First-principles data

Si(001)-(2×1):H surface, band of the twist of GeH2 bonded to two Si (mixed with the wag of GeH2 bonded to two Si; 2 modes per cell) at the reacting site before the step H* + H* → H2(g) (with one atom from each of two neighbouring top atoms that aren't dimerised (GeH-H and GeH-H); each site atom also has an outer H), supercell cross-section 2.4 nm² / rev-vdW-DF2 (remark: not checked against measurements) / IR intensity per cell from the dynamic dipole normal to the surface: 0.0 km/mol
amorphous SiO2 slab bearing 4.1 OH per square nanometer of surface, band of the O-H stretch of OH bonded to Si (one mode per cell) at the reacting site after the step O-H* + O-MoCl4* → (O)2MoCl3* + HCl (earlier: MoCl5 binds at O-H and loses Cl as HCl), supercell cross-section 1.5 nm² / rev-vdW-DF2 (remark: not checked against measurements; one small patch, and a learned potential made the glass; the product may have lower forms) / IR intensity per cell from the dynamic dipole normal to the surface: 17 km/mol